DFT results

Q: What does r2SCAN+D3(BJ)-ATM give for the (100) face of GaAl2AsSb2 (I-4m2, tetragonal) (10.6 Å slab)?
A: The surface energy per unit area is 0.77 J/m2.

Q: What does r2SCAN give for the (110) face of MnRhCoSi (F-43m, cubic) (6.1 Å slab) (remark: doubtful: it includes the strain energy of another functional's geometry)?
A: The surface energy per unit area is 2.07 J/m2.

Task: estimate the HSE06 result for the (100) face of V7Rh (I4/mmm, tetragonal) (8.4 Å slab) (remark: doubtful: it includes the strain energy of another functional's geometry).
Answer: surface energy per unit area 2.88 J/m2

Q: What does PBEsol give for the (101) face of Hf8Al (I4/mmm, tetragonal) (7.8 Å slab)?
A: The surface energy per unit area is 2.12 J/m2.

Task: estimate the r2SCAN+SOC result for the (010) face of Ta4Pd (Fmmm, orthorhombic) (6.7 Å slab) (remark: doubtful: it includes the strain energy of another functional's geometry).
Answer: surface energy per unit area 2.46 J/m2

Task: estimate the LDA result for the (10-10) face of ScPd2AgGa2 (P-3m1, trigonal) (7.6 Å slab) (remark: doubtful: it includes the strain energy of another functional's geometry).
Answer: surface energy per unit area 1.84 J/m2

Task: estimate the optB88-vdW result for the (10-11) face of Pd3S2 (R32, rhombohedral) (4.4 Å slab) (remark: doubtful: it includes the strain energy of another functional's geometry).
Answer: surface energy per unit area 0.83 J/m2

Q: What does PBEsol give for the (11-20) face of Pb4SnS4Te (R3m, rhombohedral) (8.5 Å slab) (remark: doubtful: the cells may differ in a second way, such as a distortion that only some of them made, so their differences needn't come from the stated change)?
A: The surface energy per unit area is 0.33 J/m2.